First-principles data

r²SCAN-D4//ωB97X-D3(BJ) predicts that the gas-phase dissociation InMe2(PH3) → InMe2 + PH3 (remark: not checked against measurements) has a bond dissociation energy at 0 K of 0.28 eV.